{"formula": "Os-Al compound Os₄Al₁₃", "sg": "C2/m, #12", "xc": "r2SCAN", "average volume per atom [Å³/atom]": 15.3}